Simulation summary

compound & case & functional & remark & result \\
\hline
amorphous HfO2 with 6.7 OH per nm² & reaction O-H* + HfCl4 → O-HfCl3* + HCl at a full inhibitor layer of ethanethiol (bound by EtSH + OH* → C2H5S* + H2O; 3.3 per nm²), less one molecule per cell,, 1.19 nm² cell, gas at 10 Pa & transition-state theory on optB88-vdW//r2SCAN+rVV10 & not checked against measurements; one patch of a glass that a learned potential made; with estimated vibrations & log k (base 10, k in s⁻¹) for the surface reaction from the adsorbed state at 250 °C 0.0 \\
adsorbate-free Mo (110) facet & Si atom (bonded to O and 3 C) of intact adsorbed SiMe3(OEt), adsorbate coverage of 0.89 per nm² & RPBE ΔSCF on r2SCAN+rVV10 geometries & not checked against measurements; the hole is probably overscreened in this small cell & core-level Si 2p3/2 binding-energy shift (relative to Si bonded to O and 3 C in gaseous SiMe3(OEt), after adding the adsorbate-free surface's work function) -0.09 eV \\
amorphous InGaZnO4 with a low mass density of 5.53 g cm⁻³ & Ga atom (neighbours O at 1.81, 1.82 and 1.85 Å; nearest metal Zn at 3.15 Å; 1.86 Å from the defect) with the most spin in its sphere at an O vacancy (charge +1; the missing O was bonded to 1 In, 1 Ga and 1 Zn; nearest metals Ga at 1.9 Å, In at 2.1 Å, Zn at 2.7 Å, Zn at 2.8 Å and Zn at 3.4 Å) & HSE06 on r2SCAN geometries & a learned potential made the glass; it may ionize in a larger cell; this form is never the stable one in HSE06 & integrated s spin density within the atom's PAW sphere 0.054 electrons; on-site p spin magnetisation within the PAW radius 0.066 electrons; d-orbital spin population in the atom's PAW sphere 0.013 electrons \\
an isolated pair of neutral Zr and Bi atoms & lowest electronic state found, relative to the separate atoms & scalar-relativistic PBE0 & not checked against measurements & E_int at R = 0.35 Å 11112.1 eV; E_int at R = 0.4 Å 7650.9 eV; E_int at R = 0.45 Å 5359.1 eV; E_int at R = 0.5 Å 3846.0 eV; E_int at R = 0.6 Å 2131.4 eV; E_int at R = 0.7 Å 1255.0 eV \\